DFT results

Crystal & Space group & Theory & Result \\
\hline
AlB2-type chromium diboride & - & PBEsol+DMFT & largest persistent d-electron local moment in the paramagnet 0.820 μ_B; maximum instantaneous local moment of a d shell 2.036 μ_B; ratio of the quasiparticle effective mass to the band mass 2.019 \\
DyCd$_{2}$ & P6/mmm, no. 191 & MACE-MPA-0 (machine-learned potential) & volume per atom 25 Å^3/atom \\